Calculated properties

AuTa₃ (#123), neutral Ta antisite on the Au site, 32-atom simulation cell, Ta-rich chemical potentials | DFT (r2SCAN) | formation energy E_f -0.11 eV
TiAl2Cl8 (C2/c), neutral Al vacancy, 44-atom cell, from the pure elements | SevenNet-l3i5+D3(BJ) (machine-learned potential) | formation energy E_f 0.25 eV
RbPS₃ (#71), neutral P vacancy, 40-atom supercell, referenced to the pure elements | DFT-PBEsol | formation energy E_f 1.97 eV
Hf2InN (R3m), neutral N interstitial, 28-atom cell, from the pure elements | hybrid DFT (HSE06) (remark: doubtful: it includes the strain energy of another functional's geometry) | formation energy E_f 0.49 eV
GaMg₆O₈ (#225), neutral O vacancy (5-fold site), 30-atom supercell, referenced to the pure elements | DFT (LDA) (remark: doubtful: it includes the strain energy of another functional's geometry) | formation energy E_f 1.10 eV
Ga₆PdCe (#123), neutral Ce antisite on the Ga site (next to 5 Ga), 32-atom supercell, referenced to the pure elements | DFT (r2SCAN) (remark: doubtful: it includes the strain energy of another functional's geometry) | formation energy E_f 1.36 eV
PdGeS (#29), neutral Ge vacancy, 24-atom supercell, referenced to the pure elements | DFT (r2SCAN) | formation energy E_f 3.06 eV
ScHf2NbO8 (I-4), neutral Sc-on-Hf antisite (8-fold site), 24-atom cell, from the pure elements | MACE-MPA-0 (machine-learned potential) | formation energy E_f 2.27 eV
Cu₃MgSr₂As₄ (#115), neutral Mg vacancy, 40-atom supercell, referenced to the pure elements | PET-OMat-S (machine-learned potential) | formation energy E_f 1.40 eV
calcium carbonate-IIIb, neutral C vacancy (site 2 of 2), 40-atom supercell, referenced to the pure elements | MACE-MPA-0 (machine-learned potential) | formation energy E_f 6.59 eV
Ta₂Zr (#227), neutral Ta vacancy, 24-atom simulation cell, Ta-rich chemical potentials | DFT (r2SCAN) | formation energy E_f 1.42 eV
Al₃NbTi₂ (#65), neutral Ti vacancy, 36-atom supercell, referenced to the pure elements | hybrid DFT (HSE06) (remark: doubtful: it includes the strain energy of another functional's geometry) | formation energy E_f 2.49 eV